Computed values

Within PBEsol, ScPd2AgGa2 in P-3m1 is found to have a density of states within about 0.4 eV of the Fermi level of 0.452 states/eV per atom.
Within r²SCAN, Ti2MoPd in Fm-3m is found to have a density of states within about 0.4 eV of the Fermi level of 0.535 states/eV per atom.
Within r²SCAN, a neutral Ru-on-Ta antisite (RuTa) in Ta2CrRu in Fm-3m (supercell size: 32 atoms) is found to have a density of states within about 0.4 eV of the Fermi level of 0.504 states/eV per atom.
Within r²SCAN, a neutral Pd vacancy in ZrPdSb in Pnma (24-atom cell) is found to have a density of states within about 0.4 eV of the Fermi level of 0.478 states/eV per atom.
Within PBEsol, LiBa2Fe2N3 in C2/c is found to have a density of states within about 0.4 eV of the Fermi level of 0.476 states/eV per atom and a largest spin moment on one atom of 1.595 μB.
Within r2SCAN+D3(BJ), Ti2InN MAX phase is found to have a density of states within about 0.4 eV of the Fermi level of 0.490 states/eV per atom.
Within MGGAC, Pd3Sb2 in Ibam is found to have a density of states within about 0.4 eV of the Fermi level of 0.377 states/eV per atom.
Within GFN1-xTB (tight binding), a Sb-on-Se substitution (SbSe) (site 1 of 3) in TaW3S2Se6 in P-6m2 (on 1 of 18 sublattice sites) is found to have a density of states within about 0.4 eV of the Fermi level of 0.239 states/eV per atom.
Within HSE06, MgTi3C in Pm-3m is found to have a density of states within about 0.4 eV of the Fermi level of 0.413 states/eV per atom.
Within LDA, Mn substituting for Fe in V6FeIr in Pm-3 (1 in 4) is found to have a density of states within about 0.4 eV of the Fermi level of 0.846 states/eV per atom.
A Zn-on-Al substitution (ZnAl) in YAlC in Cmcm (on 1 of 12 sublattice sites) was studied in HSE06, where its density of states within about 0.4 eV of the Fermi level equals 0.098 states/eV per atom.
Within PBEsol, an In-on-Zn substitution (InZn) in Sc3Co2Zn3 in P31m (on 1 of 9 sublattice sites) is found to have a density of states within about 0.4 eV of the Fermi level of 0.797 states/eV per atom.